Calculated properties

DFT-r2SCAN predicts that alpha′-Ga2S3 (010) in Cc, #9 (Ga termination above GaS3, from the bulk band edges) has an E_vac − E_VBM of 6.25 eV.
DFT-HSE06 predicts that monoclinic Sr4Te3Se (10-1) in P2/c, #13 (Sr4Te3Se termination above Sr4Te3Se, from the bulk band edges) has an E_vac − E_VBM of 4.84 eV.
DFT-HSE06 gives the (110) surface of Sr3BiN in Pm-3m (ending in half a plane of Sr over SrBiN, from the bulk band edges) (remark: The ionisation energy lies outside the usual range, so it may be wrong) an E_vac − E_VBM of 1.76 eV.
r2SCAN+rVV10 predicts that vacancy-ordered layered perovskite Cs3Bi2Br9 (0001) (CsBr3 termination above Bi, from the bulk band edges) has an E_vac − E_VBM of 6.25 eV.